DFT results

compound, system, theory, remark, result
amorphous HfO2 film surface with an areal OH density of 6.7/nm², "reaction HfCl4 → HfCl4* (between the inhibitors) at a full inhibitor layer of pinacolborane (bound by HBpin + H* → BC6H12O2* + H2; 3.3 per nm²), less one molecule per cell,, lateral cell area 1.19 nm², under 10 Pa of gas", transition-state theory on r2SCAN+rVV10, "not checked against measurements; from a constrained structure, not a true saddle; one patch of a glass that a learned potential made; the top may be a constrained point on the way into the layer; with estimated vibrations", log10 of the prefactor of the reaction from the adsorbed state in s⁻¹ (250 °C) 12.5; log10 of the rate constant of the reaction from the adsorbed state in s⁻¹ (250 °C) 12.7
clean (100)-oriented TiN surface, "reaction Mo(CO)6 → Mo(CO)5* + CO* at a full inhibitor layer of butanethiol (bound by BuSH → C4H9S* + ½ H2; 5.6 per nm²), less one molecule per cell,, lateral cell area 1.78 nm², under 10 Pa of gas", transition-state theory on r2SCAN+rVV10, "not checked against measurements; a structure isn't fully relaxed; from a constrained structure, not a true saddle; the reference layer relaxed to a lower form; with estimated vibrations", log10 of the prefactor of the reaction from the adsorbed state in s⁻¹ (250 °C) 10.6; log10 of the rate constant of the reaction from the adsorbed state in s⁻¹ (250 °C) -14.0
Si0.5Ge0.5(100)-(2×1):H (1 H per dimer atom), "reaction MoO2Cl2 → MoO2Cl2* (in which the surface's Ge-Si bond parts), lateral cell area 1.22 nm², under 10 Pa of gas", transition-state theory on r2SCAN+rVV10, this method missed its lab check on sticking probabilities; a spin crossing wasn't calculated; one random arrangement of the alloy; with estimated vibrations, log10 of the prefactor of the reaction from the adsorbed state in s⁻¹ (250 °C) 12.3; log10 of the rate constant of the reaction from the adsorbed state in s⁻¹ (250 °C) 3.4
clean Ru(0001), "reaction [C3H4F3S]* + Ru(EtCp)2 → EtCp* + [C3H4F3S]Ru(EtCp) (Ru(EtCp)2 = bis(ethylcyclopentadienyl)ruthenium) at a full inhibitor layer of CF3C2H4SH (bound by CF3C2H4SH → C3H4SF3* + ½ H2; 5.7 per nm²), less one molecule per cell,, lateral cell area 1.57 nm², under 10 Pa of gas", transition-state theory on r2SCAN+rVV10, "not checked against measurements; an inhibitor lifts off the surface, over an unknown barrier; from a constrained structure, not a true saddle; includes a rearrangement of the surface; the reference layer relaxed to a lower form; the top may be a constrained point on the way into the layer; with estimated vibrations", log10 of the prefactor of the reaction from the adsorbed state in s⁻¹ (250 °C) 12.8; log10 of the rate constant of the reaction from the adsorbed state in s⁻¹ (250 °C) -25.2
clean W(110), "reaction [C4H9S]* + HfCpCl3 → Cl* + [C4H9S]Hf(C5H5)Cl2 (HfCpCl3 = trichloro(cyclopentadienyl)hafnium) at a full inhibitor layer of butanethiol (bound by BuSH → C4H9S* + ½ H2; 6.1 per nm²), less one molecule per cell,, lateral cell area 1.48 nm², under 10 Pa of gas", transition-state theory on r2SCAN+rVV10, "not checked against measurements; from a constrained structure, not a true saddle; the reference layer relaxed to a lower form; with estimated vibrations", log10 of the prefactor of the reaction from the adsorbed state in s⁻¹ (250 °C) 12.2; log10 of the rate constant of the reaction from the adsorbed state in s⁻¹ (250 °C) -3.9
bare TiSi2 (C54) (001), "reaction HfCp(OMe)3 → Hf(OMe)3* + C5H5* (HfCp(OMe)3 = (cyclopentadienyl)trimethoxohafnium), lateral cell area 1.57 nm², under 10 Pa of gas", transition-state theory on r2SCAN+rVV10, this method missed its lab check on sticking probabilities; a higher saddle may lie on the way; the saddle may be that of another motion; the slab has a lower form; with estimated vibrations, log10 of the prefactor of the reaction from the adsorbed state in s⁻¹ (250 °C) 14.8; log10 of the rate constant of the reaction from the adsorbed state in s⁻¹ (250 °C) 8.2
"bare (010) surface plane of NiSi (Pnma indexing, shortest cell edge along b)", "reaction Hf(NMe2)4 → C8H23HfN4* + H* (by C-H scission; Hf(NMe2)4 = tetrakis(dimethylamido)hafnium) at a full inhibitor layer of aniline (bound by aniline → C6H6N* + H*; 2.7 per nm²), less one molecule per cell,, lateral cell area 1.13 nm², under 10 Pa of gas", transition-state theory on r2SCAN+rVV10, not checked against measurements; an unconfirmed saddle; the slab has a lower form; with estimated vibrations, log10 of the prefactor of the reaction from the adsorbed state in s⁻¹ (250 °C) 7.0; log10 of the rate constant of the reaction from the adsorbed state in s⁻¹ (250 °C) -3.1
amorphous Al2O3 with 7.2 OH per nm², "reaction O-[C3H9Si]* + MoO2(acac)2 → O-MoO(acac)2(O[C3H9Si])* (MoO2(acac)2 = bis(acetylacetonato)dioxomolybdenum) at a full inhibitor layer of (dimethylamino)trimethylsilane (bound by SiMe3(NMe2) + H* → SiC3H9* + C2H7N; 2.7 per nm²), less one molecule per cell,, 1.11 nm² cell, gas at 10 Pa", transition-state theory on r2SCAN+rVV10, not checked against measurements; an unconfirmed saddle; crowded by its periodic images; one patch of a glass that a learned potential made; the slab has a lower form; with estimated vibrations, log10 of the prefactor of the reaction from the adsorbed state in s⁻¹ (250 °C) 13.1; log10 of the rate constant of the reaction from the adsorbed state in s⁻¹ (250 °C) -11.8
"Co native oxide surface model: wurtzite CoO(0001), 5.7 OH/nm², all bridging", "reaction O-H* + Si(nPr)(OMe)3 → O-Si(nPr)(OMe)2* + MeOH (Si(nPr)(OMe)3 = trimethoxy(propyl)silane), lateral cell area 1.40 nm², under 10 Pa of gas", transition-state theory on r2SCAN+rVV10, this method missed its lab check on sticking probabilities; a higher saddle may lie on the way; includes a rearrangement of the surface, log10 of the prefactor of the reaction from the adsorbed state in s⁻¹ (250 °C) 13.1
clean Cu(111), "reaction Ru(tmm)(CO)3 → Ru(tmm)(CO)2* + CO* (Ru(tmm)(CO)3 = tricarbonyl(trimethylenemethane)ruthenium) at a full inhibitor layer of HCOOH (bound by HCOOH → CHO2* + ½ H2; 6.7 per nm²), lateral cell area 1.48 nm², under 10 Pa of gas", transition-state theory on r2SCAN+rVV10, "not checked against measurements; a lower path may exist; from a constrained structure, not a true saddle; the inhibitors move aside, over an unknown barrier; with estimated vibrations", log10 of the prefactor of the reaction from the adsorbed state in s⁻¹ (250 °C) 12.6; log10 of the rate constant of the reaction from the adsorbed state in s⁻¹ (250 °C) -3.2
"Mo native oxide, modeled as a-MoO3 with 4.1 OH/nm²", "reaction Ru(tmm)(CO)3 → Ru(tmm)(CO)2* + CO (Ru(tmm)(CO)3 = tricarbonyl(trimethylenemethane)ruthenium) at a full inhibitor layer of (dimethylamino)trimethylsilane (bound by SiMe3(NMe2) + H* → SiC3H9* + C2H7N; 2.7 per nm²), lateral cell area 1.46 nm², under 10 Pa of gas", transition-state theory on r2SCAN+rVV10, not checked against measurements; one patch of a glass that a learned potential made; with estimated vibrations, log10 of the prefactor of the reaction from the adsorbed state in s⁻¹ (250 °C) 14.0; log10 of the rate constant of the reaction from the adsorbed state in s⁻¹ (250 °C) -5.4; log10 of the reverse rate constant in s⁻¹ (250 °C) 9.9; log10 of the reaction probability per collision (250 °C) -19.1
amorphous SiO2 film surface with an areal OH density of 4.1/nm², "reaction O-H* + Mo(MeCp)(CO)2(NO) → O-Mo(CO)2(NO)* + MeCpH (Mo(MeCp)(CO)2(NO) = dicarbonyl(methylcyclopentadienyl)(nitrosyl)molybdenum) at a full inhibitor layer of acetic acid (bound by AcOH + OH* → C2H3O2* + H2O; 3.4 per nm²), less one molecule per cell,, lateral cell area 1.45 nm², under 10 Pa of gas", transition-state theory on r2SCAN+rVV10, not checked against measurements; a higher saddle may lie on the way; an unconfirmed saddle; one patch of a glass that a learned potential made; the slab has a lower form; with estimated vibrations, log10 of the prefactor of the reaction from the adsorbed state in s⁻¹ (250 °C) 12.5; log10 of the rate constant of the reaction from the adsorbed state in s⁻¹ (250 °C) -3.1
clean Co(0001), "reaction CoCp2 → Co(C5H5)* + C5H5* (CoCp2 = bis(cyclopentadienyl)cobalt) at a full inhibitor layer of butanethiol (bound by BuSH → C4H9S* + ½ H2; 6.1 per nm²), less one molecule per cell,, lateral cell area 1.47 nm², under 10 Pa of gas", transition-state theory on r2SCAN+rVV10, "not checked against measurements; a surface atom is drawn up, over an unknown barrier; from a constrained structure, not a true saddle; the inhibitors move aside, over an unknown barrier; with estimated vibrations", log10 of the prefactor of the reaction from the adsorbed state in s⁻¹ (250 °C) 11.2; log10 of the rate constant of the reaction from the adsorbed state in s⁻¹ (250 °C) -27.4
clean CoSi2(111) terminated by a Si-Co-Si trilayer, "reaction Hf(NMe2)4 → Hf(NMe2)3* + NMe2* (Hf(NMe2)4 = tetrakis(dimethylamido)hafnium) at a full inhibitor layer of aniline (bound by aniline → C6H6N* + H*; 3.6 per nm²), less one molecule per cell,, lateral cell area 1.10 nm², under 10 Pa of gas", transition-state theory on r2SCAN+rVV10, "not checked against measurements; from a constrained structure, not a true saddle; with estimated vibrations", log10 of the prefactor of the reaction from the adsorbed state in s⁻¹ (250 °C) 7.4; log10 of the rate constant of the reaction from the adsorbed state in s⁻¹ (250 °C) -16.5
hydroxylated hexagonal La2O3(0001) (10.0 OH/nm²), "reaction Hf(NMe2)4 → Hf(NMe2)3* + NMe2* (Hf(NMe2)4 = tetrakis(dimethylamido)hafnium), lateral cell area 1.20 nm², under 10 Pa of gas", transition-state theory on r2SCAN+rVV10, "this method missed its lab check on sticking probabilities; a lower path may exist; includes a rearrangement of the surface; the slab has a lower form; the surface has many forms, and lower ones may exist; with estimated vibrations", log10 of the prefactor of the reaction from the adsorbed state in s⁻¹ (250 °C) 12.9; log10 of the rate constant of the reaction from the adsorbed state in s⁻¹ (250 °C) 0.7
bare Mo(110), "reaction Mo(CO)6 → Mo(CO)5* + CO* at a full inhibitor layer of hexafluoroacetylacetone (enol) (bound by Hhfac → C5HO2F6* + ½ H2; 2.6 per nm²), 1.54 nm² cell, gas at 10 Pa", transition-state theory on r2SCAN+rVV10, "not checked against measurements; from a constrained structure, not a true saddle; the inhibitors move aside, over an unknown barrier; the top may be a constrained point on the way into the layer; the top may be too high; with estimated vibrations", log10 of the prefactor of the reaction from the adsorbed state in s⁻¹ (250 °C) 9.4